m-HfO₂, S_O defect, O site, CN = 3 (Hf), d_avg = 2.08 Å, M = 1 μB (q = +1), 0 μB (q = 0) by DD-r²SCAN (remark: it has rearranged away from the named sites; one charge is never the lowest (negative U); such values missed their lab check) -> photon energy of vertical emission on electron capture at charge +1, if radiative 3.13 eV, vertical electron photoionization energy of the defect in charge state 0 5.71 eV